Calculations on Y3SbS (space group No. 63) with r2SCAN+rVV10 yield a density of states at the Fermi energy including spin-orbit interaction of 0.52 per eV per atom.
Calculations on W5NbTa6 (space group No. 71) with r2SCAN meta-GGA yield a volume-specific absorption cross-section σ_abs/V of a small sphere in H₂O (400–700 nm) of 14 μm²/μm³ and a volume-specific absorption cross-section σ_abs/V of a small sphere in H₂O (700–1350 nm) of 4.9 μm²/μm³.
Calculations on CoTiTe2 (space group Cmce) with r2SCAN+rVV10 yield a modulus of the titanium nuclear quadrupole coupling e²Qq/h of 27.5 MHz and a highest nuclear quadrupole resonance frequency of titanium of 5.89 MHz.
Calculations on Be3Cd4Si3O12Se (space group No. 218) with r2SCAN shifted to the HSE06 gap yield a photon energy hν at the 10 per micron onset of direct absorption of 4.98 eV, an α_dir(589 nm) of 0.00 per μm and an ideal solar conversion efficiency of a 0.5 micron thick PV cell without phonon-assisted absorption of 0.0 %.
Calculations on Fe2ErB2 (space group No. 139) with r2SCAN meta-GGA yield an unscreened free-carrier plasma energy ħω_p of 4.23 eV, an unscreened plasma energy (minimum over polarisation directions) of 3.83 eV, a lowest plasmon excitation energy of 18.94 eV, a solar absorptivity of the opaque material of 45 %, a daylight transmission at 10 nm thickness of 22 % and a width of the photon-energy range with hyperbolic dispersion of 0.00 eV.
Calculations on Zr2Pt9Ag (space group P4/mmm) with r2SCAN meta-GGA yield a cell volume per atom of 16.1 A^3/atom.
With r2SCAN meta-GGA, we obtain for TiMn3Pd12 (space group P4/mmm) an E_f of -0.44 eV per atom.
Calculations on Ca2CoRh2Ir2B4 (space group Fmmm) with r2SCAN meta-GGA yield a volume-specific absorption cross-section σ_abs/V of a small sphere in H₂O (400–700 nm) of 16 μm²/μm³ and a volume-specific absorption cross-section σ_abs/V of a small sphere in H₂O (700–1350 nm) of 4.3 μm²/μm³.